We ran DFT-r2SCAN on O on N's site with added H near the interface of Al2SiO5 on GaN(0001) (at a depth of 4.1 Å in GaN, measured from interface 1 between its Ga face (0001) and Al₂SiO₅) (remark: one site in one model; its depth differs with its charge; not checked against measurements) and found that its binding energy (positive if bound) relative to interstitial H 5.1 Å into the GaN (Fermi level at the VBM of GaN) is 0.27 eV and its binding energy (positive if bound) relative to interstitial H 5.1 Å into the GaN (Fermi level at mid-gap of GaN) is 0.27 eV.